Computed values

With PBEsol, we obtain for zinc-blende indium monophosphide (under biaxial strain of -2% in the (001) plane) a strain energy Es of 6.368 meV atom⁻¹ and an average in-plane stress (σxx + σyy)/2 (tensile > 0) of -1.915 GPa.
With PBEsol, we obtain for TaNb3As2P2 in Pmm2 (-1.2% biaxial strain in the (001) plane) a strain energy Es of 5.688 meV atom⁻¹ and an average in-plane stress (σxx + σyy)/2 (tensile > 0) of -4.470 GPa.
Calculations on a free-standing 2D crystal of indium(II) selenide (+0.75% in-plane biaxial strain) with PET-OMat-S (machine-learned potential) yield a strain energy Es of 0.790 meV atom⁻¹ and an average in-plane stress σ2D (+ tensile, − compressive) of 0.459 N/m.
With r2SCAN, we obtain for MoNbTi2O8 in C2/m (under biaxial strain of -3% in the (010) plane) (remark: doubtful) a strain energy Es of 25.99 meV atom⁻¹ and an average in-plane stress (σxx + σyy)/2 (tensile > 0) of -12.11 GPa.
With CHGNet 0.3.0 (machine-learned potential), we obtain for Ni2InSb in Pmn21 (-3% uniaxial strain along [001]) a strain energy Es of 1.173 meV atom⁻¹ and a tension-positive uniaxial stress of -0.640 GPa.
With PBE+D3(BJ), we obtain for NbW3S2Se6 in Cm (under biaxial strain of +1.6% in the (001) plane) a strain energy Es of 3.879 meV atom⁻¹ and an average in-plane stress (σxx + σyy)/2 (tensile > 0) of 1.924 GPa.
With LDA, we obtain for La2AuCoSb4 in P-4m2 (+1.5% biaxial strain in the (001) plane, other dimensions held) (remark: doubtful) a strain energy Es of 5.995 meV atom⁻¹.
Calculations on ordered Ba0.5Sr0.5ZrO3 in P4/mmm (biaxially strained by -4.5% in the (001) plane, cell otherwise fixed) with SevenNet-0 (machine-learned potential) yield a strain energy Es of 84.92 meV atom⁻¹ and an average in-plane stress (σxx + σyy)/2 (tensile > 0) of -22.51 GPa.
With PET-OMat-S (machine-learned potential), we obtain for Sr3Ni2O5 in Immm (under biaxial strain of +1.2% in the (100) plane) a strain energy Es of 2.807 meV atom⁻¹ and an average in-plane stress (σxx + σyy)/2 (tensile > 0) of 2.561 GPa.
With PBE, we obtain for YScN2 in P3m1 (+3% axial strain along [0001] at fixed cross-section) a strain energy Es of 12.76 meV atom⁻¹ and a tension-positive uniaxial stress of 10.64 GPa.
Calculations on NbWMoSi6 in Fmm2 (-2.4% biaxial strain in the (001) plane) with r2SCAN (remark: doubtful) yield a strain energy Es of 30.39 meV atom⁻¹.
Calculations on ordered CdSe0.5Te0.5 in P3m1 (under biaxial strain of +0.8% in the (0001) plane) with PBE+D3(BJ) yield a strain energy Es of 0.875 meV atom⁻¹ and an average in-plane stress (σxx + σyy)/2 (tensile > 0) of 0.555 GPa.